We ran r2SCAN+D3(BJ) on trigonal Zn₂STe(112̄0) surface (P3m1) (4.0 Å film) and found that its ionization potential (IP) is 6.10 eV.
We ran PW91 on β-NaFeO2-type MgSiN₂(100) surface (13.3 Å film) (remark: doubtful: it includes the strain energy of another functional's geometry) and found that its γ_surf is 1.87 J/m^2.